Compound & Symmetry & Functional & Remark & ΔE_mix vs. Cmmm NbPt5 and Cmmm TaPt5 [meV/atom] \\
\hline
ordered Ta0.5Nb0.5Pt5 & C2/m, monoclinic & LDA & doubtful: it includes the strain energy of another functional's geometry & -0.114 \\